First-principles data

[DFT-LDA] antipolar orthorhombic Pbca Hf0.5Zr0.5O2, relaxed lattice parameters and positions (zero stress), one Hf16Zr16O64 SQS, no configurational averaging (remark: not checked against measurements): energy relative to the polar Pca21 phase = -15.9 meV per formula unit
[transition-state theory on optB88-vdW//r2SCAN+rVV10] bare Mo(110), reaction Mo(PhEt)2 → Mo(PhEt)* + PhEt* (Mo(PhEt)2 = bis(ethylbenzene)molybdenum) at a full inhibitor layer of butanal (bound by butanal → C4H7O* + ½ H2; 5.9 per nm²), less one molecule per cell,, 1.54 nm² cell, gas at 10 Pa (remark: not checked against measurements; a structure isn't fully relaxed; from a constrained structure, not a true saddle; the inhibitors move aside, over an unknown barrier; with estimated vibrations): log10 of the rate constant of the reaction from the adsorbed state in s⁻¹ (250 °C) = -62.8
[HSE06 on r2SCAN geometries (VASP)] Ge [Fd-3m], As on Ge's site at the extrinsic stacking fault on (111), charge 0, with its carrier, as in a heavily doped crystal, relative to its site in the bulk (remark: not checked against measurements; the cell has little or no gap): site energy (1.2 Å from the fault's middle, in cubic stacking) = -0.008 eV, site energy (2.0 Å from the fault's middle, in hexagonal stacking) = -0.024 eV, site energy (4.5 Å from the fault's middle, in hexagonal stacking) = -0.034 eV
[PBE0-D3(BJ)//ωB97X-D3(BJ)] gaseous Re(NMe2)⁻, sextet, anion of: (dimethylamido)rhenium: electronic energy of the quartet relative to the sextet = 0.45 eV